Simulation summary

At the DFT-PBEsol level, In₅Ga₃P₃Sb₅ [Pm] ((100) plane strained biaxially by -1.2%) shows a cell volume per atom of 28.4 A^3/atom.

At the rVV10 level, Mo₂SSeTe₂ [Cm] shows a cell volume per atom of 23.2 A^3/atom.